Task: estimate the TM result for tetragonal RuPtCuAl3 (space group I4/mmm, no. 139) (remark: doubtful: the cell and its end members may not have kept one structure).
Answer: formation energy referenced to the P4/mmm phases of Ru2CuAl3 and Pt2CuAl3 -43.48 meV atom⁻¹

Task: estimate the TM result for tetragonal Ru3PtCu2Al6 (space group I4mm, no. 107) (remark: doubtful: the cell and its end members may not have kept one structure).
Answer: formation energy referenced to the P4/mmm phases of Ru2CuAl3 and Pt2CuAl3 -26.68 meV atom⁻¹